Relaxed structures from a DFT study of these cases:
- the (112)[1-10] symmetric tilt grain boundary in C11b MoSi2; pulled along its normal at 0 K with the lateral lattice held, 42-site bicrystal 4.5 Å across at its narrowest with boundaries 14 Å apart
- a perfect crystal of C11b MoSi2; pulled normal to (112) at 0 K with the lateral lattice held and no shear, in its smallest cell

They can include metastable forms, forms that only their symmetry keeps from distorting, and reference structures, such as a clean host or a free molecule. Many lattices were held, and may come from another functional. Learned potentials proposed many of the starting structures, and made any amorphous part.

A periodic cell (1 Mo and 2 Si atoms), relaxed in PBEsol with the lattice held, which leaves a tensile stress of 34.4 GPa along z:
3
Lattice="-2.2606 1.133 2.1909 2.2606 1.133 2.1909 0 4.5106 0" pbc="T T T"
Mo 0 0 0
Si 0 2.23 1.446
Si 0 4.546 2.936

A periodic cell (1 Mo and 2 Si atoms), relaxed in PBEsol with the lattice held, which leaves a tensile stress of 36.4 GPa along z:
3
Lattice="-2.2606 1.133 2.2496 2.2606 1.133 2.2496 0 4.5106 0" pbc="T T T"
Mo 0 0 0
Si 0 2.217 1.449
Si 0 4.56 3.051

A periodic cell (1 Mo and 2 Si atoms), relaxed in PBEsol with the lattice held, which leaves a tensile stress of 36.2 GPa along z:
3
Lattice="-2.2606 1.133 2.3083 2.2606 1.133 2.3083 0 4.5106 0" pbc="T T T"
Mo 0 0 0
Si 0 2.198 1.433
Si 0 4.579 3.183

A periodic cell (1 Mo and 2 Si atoms), relaxed in PBEsol with the lattice held, which leaves a tensile stress of 33.4 GPa along z:
3
Lattice="-2.2606 1.133 2.367 2.2606 1.133 2.367 0 4.5106 0" pbc="T T T"
Mo 0 0 0
Si 0 2.177 1.398
Si 0 4.599 3.336

A periodic cell (1 Mo and 2 Si atoms), relaxed in PBEsol with the lattice held, which leaves a tensile stress of 30.3 GPa along z:
3
Lattice="-2.2606 1.133 2.4257 2.2606 1.133 2.4257 0 4.5106 0" pbc="T T T"
Mo 0 0 0
Si 0 2.163 1.371
Si 0 4.613 3.481

A periodic cell (1 Mo and 2 Si atoms), relaxed in PBEsol with the lattice held, which leaves a tensile stress of 36.6 GPa along z:
3
Lattice="-2.2606 1.133 2.279 2.2606 1.133 2.279 0 4.5106 0" pbc="T T T"
Mo 0 0 0
Si 0 2.207 1.443
Si 0 4.569 3.115

A periodic cell (1 Mo and 2 Si atoms), relaxed in PBEsol with the lattice held, which leaves a tensile stress of 36.5 GPa along z:
3
Lattice="-2.2606 1.133 2.2936 2.2606 1.133 2.2936 0 4.5106 0" pbc="T T T"
Mo 0 0 0
Si 0 2.202 1.439
Si 0 4.574 3.148

A periodic cell (1 Mo and 2 Si atoms), relaxed in RPBE with the lattice held, which leaves a tensile stress of 0.2 GPa along z:
3
Lattice="-2.2857 1.1456 1.9779 2.2857 1.1456 1.9779 0 4.5607 0" pbc="T T T"
Mo 0 0 0
Si 0 2.273 1.325
Si 0 4.579 2.631

A periodic cell (1 Mo and 2 Si atoms), relaxed in RPBE with the lattice held, which leaves a tensile stress of 11.9 GPa along z:
3
Lattice="-2.2857 1.1456 2.0373 2.2857 1.1456 2.0373 0 4.5607 0" pbc="T T T"
Mo 0 0 0
Si 0 2.271 1.368
Si 0 4.581 2.706

A periodic cell (1 Mo and 2 Si atoms), relaxed in RPBE with the lattice held, which leaves a tensile stress of 20.7 GPa along z:
3
Lattice="-2.2857 1.1456 2.0966 2.2857 1.1456 2.0966 0 4.5607 0" pbc="T T T"
Mo 0 0 0
Si 0 2.268 1.408
Si 0 4.584 2.785

A periodic cell (1 Mo and 2 Si atoms), relaxed in RPBE with the lattice held, which leaves a tensile stress of 27.0 GPa along z:
3
Lattice="-2.2857 1.1456 2.156 2.2857 1.1456 2.156 0 4.5607 0" pbc="T T T"
Mo 0 0 0
Si 0 2.263 1.441
Si 0 4.589 2.871

A periodic cell (1 Mo and 2 Si atoms), relaxed in RPBE with the lattice held, which leaves a tensile stress of 31.0 GPa along z:
3
Lattice="-2.2857 1.1456 2.2153 2.2857 1.1456 2.2153 0 4.5607 0" pbc="T T T"
Mo 0 0 0
Si 0 2.255 1.461
Si 0 4.597 2.97

A periodic cell (1 Mo and 2 Si atoms), relaxed in RPBE with the lattice held, which leaves a tensile stress of 32.6 GPa along z:
3
Lattice="-2.2857 1.1456 2.2746 2.2857 1.1456 2.2746 0 4.5607 0" pbc="T T T"
Mo 0 0 0
Si 0 2.239 1.46
Si 0 4.613 3.09

A periodic cell (1 Mo and 2 Si atoms), relaxed in RPBE with the lattice held, which leaves a tensile stress of 31.9 GPa along z:
3
Lattice="-2.2857 1.1456 2.334 2.2857 1.1456 2.334 0 4.5607 0" pbc="T T T"
Mo 0 0 0
Si 0 2.219 1.438
Si 0 4.632 3.23

A periodic cell (1 Mo and 2 Si atoms), relaxed in RPBE with the lattice held, which leaves a tensile stress of 28.8 GPa along z:
3
Lattice="-2.2857 1.1456 2.3933 2.2857 1.1456 2.3933 0 4.5607 0" pbc="T T T"
Mo 0 0 0
Si 0 2.199 1.396
Si 0 4.652 3.39

A periodic cell (1 Mo and 2 Si atoms), relaxed in RPBE with the lattice held, which leaves a tensile stress of 25.8 GPa along z:
3
Lattice="-2.2857 1.1456 2.4527 2.2857 1.1456 2.4527 0 4.5607 0" pbc="T T T"
Mo 0 0 0
Si 0 2.187 1.368
Si 0 4.665 3.538

A periodic cell (1 Mo and 2 Si atoms), relaxed in RPBE with the lattice held, which leaves a tensile stress of 32.6 GPa along z:
3
Lattice="-2.2857 1.1456 2.3043 2.2857 1.1456 2.3043 0 4.5607 0" pbc="T T T"
Mo 0 0 0
Si 0 2.229 1.451
Si 0 4.622 3.158

A periodic cell (1 Mo and 2 Si atoms), relaxed in RPBE with the lattice held, which leaves a tensile stress of 32.7 GPa along z:
3
Lattice="-2.2857 1.1456 2.2895 2.2857 1.1456 2.2895 0 4.5607 0" pbc="T T T"
Mo 0 0 0
Si 0 2.235 1.457
Si 0 4.617 3.122
